compound; symmetry; case; theory; remark; calculated band gap [eV]
hexagonal Zn3S2Se; P6_3mc, hexagonal; under 6 GPa pressure; GW (G0W0 from r²SCAN); -; 3.35
Y2CoWO6; R-3; on the lattice of Y2CoCrO6; hybrid DFT (HSE06); doubtful; 1.00
orthorhombic Ta2Ir5Rh; Amm2, orthorhombic; -; hybrid DFT (HSE06); -; 0.00
monoclinic ZrTa6C7; C2/m, monoclinic; +3% biaxial strain parallel to (001); WC; -; 0.00
monoclinic CsHgAlP2; C2/m, monoclinic; -; HLE17; -; 1.30
monoclinic SnPt3S8; C2/m, monoclinic; -2.4% biaxial strain parallel to (100); r²SCAN+rVV10; -; 1.14
rhombohedral InGa3BP5; R3m, rhombohedral; -; GW (G0W0 from r²SCAN); -; 0.92
tetragonal lutetium orthotantalate; I4_1/a, tetragonal; under 20 GPa pressure; hybrid DFT (HSE06); -; 5.89
orthorhombic carbon dioxide; Pbcn, orthorhombic; under 8 GPa pressure; B1WC; -; 8.50
cubic FeAl12; Im-3, cubic; -; DFT (r2SCAN); -; 0.00
trigonal Ni2MoS2Se4; P3m1, trigonal; at the lattice parameters of V2MoS2Se4; DFT (LDA); -; 0.00
tetragonal TaNb2Mo3; I4/mmm, tetragonal; I4/mmm ordering, 67% unlike pairs; DFT (PBEsol); -; 0.00
tetragonal ErIrSi3; I4mm, tetragonal; uniaxial ε_[001] = +1.6%, ε⊥ = 0; PBEsol+SOC; -; 0.00
Hf3ZrPd4Ge4; Cm; +1% uniaxial strain along [100], other dimensions held; hybrid DFT (HSE06); -; 0.00
trigonal Pt4Cu3AgAs8; P-3m1, trigonal; -; vdW-DF2; -; 0.00
Ti3Ge; Pm-3n; -; AM05; -; 0.00
NaSrHfNbO6; F-43m; -; HSE06@PBE; -; 4.42
orthorhombic Cd4MgBeSe4Te2; Pmm2, orthorhombic; under 3 GPa pressure; DD-r²SCANH; -; 2.24
tetragonal GdPt3Ge; P4mm, tetragonal; -; hybrid DFT (HSE06); -; 0.00
tetragonal Ag2NiAu; P4/mmm, tetragonal; -; TPSS; -; 0.00
monoclinic C14H24N2NiO15P4; C2/c, monoclinic; -; HSE06+SOC; -; 4.03
monoclinic Co3Ga2SnGe; C2/c, monoclinic; FM ordering; BEEF-vdW; -; 0.00
Ta3CrAl2C2; P3m1; -; HSEsol; -; 0.00
triclinic CH3F2NOS; P-1, triclinic; -2% biaxial strain parallel to (100); HISS; -; 7.92